First-principles data

Crystal  Method  Remark  Result
fluorine substituting for oxygen in amorphous gallium zinc oxide with Ga:Zn = 1:2  HSE  a learned potential made the glass; not checked against measurements; some of its traps are shallow in r2SCAN, and may ionise in a larger cell  standard deviation over sites of the transition level (+1/-1) 0.27 eV
interstitial H in a-InGaZnO₄ cooled at a rate of 270 K ps⁻¹  HISS  a learned potential made the glass; not checked against measurements; some of its traps are shallow in r2SCAN, and may ionise in a larger cell  standard deviation over sites of the transition level (+1/-1, after any downhill hop at each charge) 0.25 eV